According to r²SCAN, the Mg_Si–Mg_Si center in 4H-silicon carbide in No. 186 (on the hexagonal site of Si and the quasi-cubic site of Si, net spin 3 μB at charge -1 and 2 μB at charge -2, in a metastable form at charge -2) (remark: the spin is unsure; the pair isn't bound at some charges; such values missed their lab check) has a Franck–Condon relaxation energy in charge state -1 after a vertical transition from charge state -2 of 0.18 eV, a dimensionless Huang–Rhys coupling constant S for the defect relaxing in charge state -1 from its charge -2 geometry of 2.5, an effective phonon energy at charge -1, -1/-2 configuration coordinate of 50 meV, a Franck–Condon relaxation energy in charge state -2 after a vertical transition from charge state -1 of 0.24 eV, a dimensionless Huang–Rhys coupling constant S for the defect relaxing in charge state -2 from its charge -1 geometry of 3.5 and an effective phonon energy at charge -2, -1/-2 configuration coordinate of 54 meV. According to DD-r²SCAN, Ge on Si's site next to interstitial H in beta-Si3N4 in P63/m (net spin 0 μB at charge +1 and 1 μB at charge 0) (remark: it has rearranged away from the named sites; one charge is never the lowest (negative U); such values missed their lab check) has a Franck–Condon relaxation energy in charge state +1 after a vertical transition from charge state 0 of 3.32 eV. At the DD-r²SCAN level, the H_i–W_Hf center in baddeleyite-type hafnium oxide (net spin 1 μB at charge 0 and 2 μB at charge -1) (remark: such values missed their lab check) shows a Franck–Condon relaxation energy in charge state 0 after a vertical transition from charge state -1 of 1.39 eV, a dimensionless Huang–Rhys coupling constant S for the defect relaxing in charge state 0 from its charge -1 geometry of 36, an effective phonon energy at charge 0, 0/-1 configuration coordinate of 34 meV, a Franck–Condon relaxation energy in charge state -1 after a vertical transition from charge state 0 of 1.29 eV, a dimensionless Huang–Rhys coupling constant S for the defect relaxing in charge state -1 from its charge 0 geometry of 40 and an effective phonon energy at charge -1, 0/-1 configuration coordinate of 27 meV. At the r²SCAN level, Zn on Al's site next to a vacancy of N in wurtzite AlN in P63mc (net spin 1 μB at charge +1 and 0 μB at charge 0) (remark: such values missed their lab check) shows a Franck–Condon relaxation energy in charge state +1 after a vertical transition from charge state 0 of 0.96 eV, a dimensionless Huang–Rhys coupling constant S for the defect relaxing in charge state +1 from its charge 0 geometry of 31, an effective phonon energy at charge +1, +1/0 configuration coordinate of 26 meV, a Franck–Condon relaxation energy in charge state 0 after a vertical transition from charge state +1 of 1.12 eV, a dimensionless Huang–Rhys coupling constant S for the defect relaxing in charge state 0 from its charge +1 geometry of 30 and an effective phonon energy at charge 0, +1/0 configuration coordinate of 32 meV. According to r²SCAN, Au on Zn's site in zinc-blende ZnSe in F-43m (net spin 2 μB at charge +1 and 1 μB at charge 0) (remark: from an extrapolated curve; such values missed their lab check) has a Franck–Condon relaxation energy in charge state +1 after a vertical transition from charge state 0 of 0.12 eV and a dimensionless Huang–Rhys coupling constant S for the defect relaxing in charge state +1 from its charge 0 geometry of 11. According to HSE06, the V_O–F_O center in α-quartz silica in No. 154 (net spin 1 μB at charge 0 and 0 μB at charge -1, in a metastable form at charge -1) (remark: such values missed their lab check) has a Franck–Condon relaxation energy in charge state 0 after a vertical transition from charge state -1 of 1.49 eV, a dimensionless Huang–Rhys coupling constant S for the defect relaxing in charge state 0 from its charge -1 geometry of 37, an effective phonon energy at charge 0, 0/-1 configuration coordinate of 33 meV, a Franck–Condon relaxation energy in charge state -1 after a vertical transition from charge state 0 of 1.42 eV, a dimensionless Huang–Rhys coupling constant S for the defect relaxing in charge state -1 from its charge 0 geometry of 35 and an effective phonon energy at charge -1, 0/-1 configuration coordinate of 34 meV. According to HSE06, Pd on In's site in zinc-blende InP in F-43m (net spin 2 μB at charge +1 and 3 μB at charge 0) (remark: the same atoms are lower as another defect; the spin is unsure; such values missed their lab check) has a Franck–Condon relaxation energy in charge state +1 after a vertical transition from charge state 0 of 0.10 eV, a dimensionless Huang–Rhys coupling constant S for the defect relaxing in charge state +1 from its charge 0 geometry of 6.0, an effective phonon energy at charge +1, +1/0 configuration coordinate of 13 meV, a Franck–Condon relaxation energy in charge state 0 after a vertical transition from charge state +1 of 0.12 eV, a dimensionless Huang–Rhys coupling constant S for the defect relaxing in charge state 0 from its charge +1 geometry of 7.0 and an effective phonon energy at charge 0, +1/0 configuration coordinate of 15 meV. At the DD-r²SCAN level, Sb_Hf in ordered Hf0.5Zr0.5O2 in No. 7 (net spin 1 μB at charge -2 and 0 μB at charge -3, in a metastable form at charge -3) (remark: one charge is never the lowest (negative U); the same atoms are lower as another defect; such values missed their lab check) shows a Franck–Condon relaxation energy in charge state -2 after a vertical transition from charge state -3 of 1.22 eV, a dimensionless Huang–Rhys coupling constant S for the defect relaxing in charge state -2 from its charge -3 geometry of 37, an effective phonon energy at charge -2, -2/-3 configuration coordinate of 28 meV and an effective phonon energy at charge -3, -2/-3 configuration coordinate of 21 meV. According to r²SCAN, Ru_Ti in rutile (titanium dioxide) (net spin 2 μB at charge +2 and 3 μB at charge +1) (remark: depends on the cell's size; from an extrapolated curve; such values missed their lab check) has a Franck–Condon relaxation energy in charge state +2 after a vertical transition from charge state +1 of 0.52 eV and a dimensionless Huang–Rhys coupling constant S for the defect relaxing in charge state +2 from its charge +1 geometry of 11. At the DD-r²SCAN level, Ag_Al in alpha-alumina (net spin 1 μB at charge -1 and 0 μB at charge -2) (remark: such values missed their lab check) shows a Franck–Condon relaxation energy in charge state -1 after a vertical transition from charge state -2 of 1.54 eV, a dimensionless Huang–Rhys coupling constant S for the defect relaxing in charge state -1 from its charge -2 geometry of 44, an effective phonon energy at charge -1, -1/-2 configuration coordinate of 28 meV, a Franck–Condon relaxation energy in charge state -2 after a vertical transition from charge state -1 of 1.64 eV, a dimensionless Huang–Rhys coupling constant S for the defect relaxing in charge state -2 from its charge -1 geometry of 53 and an effective phonon energy at charge -2, -1/-2 configuration coordinate of 25 meV. According to DD-r²SCAN, P_S in zinc blende ZnS (net spin 0 μB at charge +3 and 1 μB at charge +2) (remark: it has rearranged away from the named sites; one charge is never the lowest (negative U); from an extrapolated curve; such values missed their lab check) has a Franck–Condon relaxation energy in charge state +3 after a vertical transition from charge state +2 of 1.18 eV. According to HSE06, V_Mg in rock salt magnesium oxide (net spin 1 μB at charge -1 and 0 μB at charge -2) (remark: from an extrapolated curve; such values missed their lab check) has a Franck–Condon relaxation energy in charge state -1 after a vertical transition from charge state -2 of 0.90 eV and a dimensionless Huang–Rhys coupling constant S for the defect relaxing in charge state -1 from its charge -2 geometry of 14. According to HSE06, the V_N–Mn_Ga center in wurtzite gallium nitride (net spin 4 μB at charge +1 and 5 μB at charge 0, in a metastable form at charge +1) (remark: such values missed their lab check) has a Franck–Condon relaxation energy in charge state +1 after a vertical transition from charge state 0 of 0.63 eV, a dimensionless Huang–Rhys coupling constant S for the defect relaxing in charge state +1 from its charge 0 geometry of 18, an effective phonon energy at charge +1, +1/0 configuration coordinate of 30 meV, a Franck–Condon relaxation energy in charge state 0 after a vertical transition from charge state +1 of 0.78 eV, a dimensionless Huang–Rhys coupling constant S for the defect relaxing in charge state 0 from its charge +1 geometry of 21 and an effective phonon energy at charge 0, +1/0 configuration coordinate of 32 meV. According to r²SCAN, Pd_Zr in monoclinic zirconia in No. 14 (net spin 2 μB at charge +2 and 1 μB at charge +1, in a metastable form at charge +1) (remark: the same atoms are lower as another defect; one charge would lose its carrier to a band; from an extrapolated curve; such values missed their lab check) has a Franck–Condon relaxation energy in charge state +2 after a vertical transition from charge state +1 of 0.54 eV and a dimensionless Huang–Rhys coupling constant S for the defect relaxing in charge state +2 from its charge +1 geometry of 13. At the HSE06 level, the V_Si–B_Si center in zinc blende Si0.5Ge0.5 in No. 216 (an ordered alloy, net spin 2 μB at charge -1 and 1 μB at charge -2) (remark: the spin is unsure; the pair isn't bound at some charges; such values missed their lab check) shows a Franck–Condon relaxation energy in charge state -1 after a vertical transition from charge state -2 of 0.21 eV, a dimensionless Huang–Rhys coupling constant S for the defect relaxing in charge state -1 from its charge -2 geometry of 18, an effective phonon energy at charge -1, -1/-2 configuration coordinate of 12 meV, a Franck–Condon relaxation energy in charge state -2 after a vertical transition from charge state -1 of 0.14 eV, a dimensionless Huang–Rhys coupling constant S for the defect relaxing in charge state -2 from its charge -1 geometry of 15 and an effective phonon energy at charge -2, -1/-2 configuration coordinate of 10 meV. According to DD-r²SCAN, Co on Al's site in rhombohedral LaAlO3 in R-3c (net spin 2 μB at charge 0 and 3 μB at charge -1, in a metastable form at charge 0) (remark: a lower electronic state was found; such values missed their lab check) has a Franck–Condon relaxation energy in charge state 0 after a vertical transition from charge state -1 of 1.18 eV, a dimensionless Huang–Rhys coupling constant S for the defect relaxing in charge state 0 from its charge -1 geometry of 21, an effective phonon energy at charge 0, 0/-1 configuration coordinate of 49 meV, a Franck–Condon relaxation energy in charge state -1 after a vertical transition from charge state 0 of 1.27 eV, a dimensionless Huang–Rhys coupling constant S for the defect relaxing in charge state -1 from its charge 0 geometry of 23 and an effective phonon energy at charge -1, 0/-1 configuration coordinate of 50 meV.